{"compound": "Sr2AgAuAs2", "space_group": "P-6m2", "method": "r²SCAN+rVV10", "interband ε2 (0.5 eV)": 6.1, "interband ε2 (0.75 eV)": 8.0, "interband ε2 (1 eV)": 6.1, "interband ε2 (1.25 eV)": 5.7, "interband ε2 (1.5 eV)": 5.7, "interband ε2 (2 eV)": 5.2}
{"compound": "CaPdSn", "space_group": "Pnma", "method": "r2SCAN meta-GGA", "interband ε2 (0.5 eV)": 56, "interband ε2 (0.75 eV)": 43, "interband ε2 (1 eV)": 30, "interband ε2 (1.25 eV)": 23, "interband ε2 (1.5 eV)": 17, "interband ε2 (2 eV)": 11}
{"compound": "Mo-Pd-Au compound MoPd5Au4", "space_group": "P4/mmm, tetragonal", "method": "r2SCAN meta-GGA", "interband ε2 (3 eV)": 13, "interband ε2 (5 eV)": 5.6}
{"compound": "LaY2In", "space_group": "Immm", "method": "r2SCAN meta-GGA", "interband ε2 (0.5 eV)": 51, "interband ε2 (0.75 eV)": 33, "interband ε2 (1 eV)": 33, "interband ε2 (1.25 eV)": 30, "interband ε2 (1.5 eV)": 23, "interband ε2 (2 eV)": 19}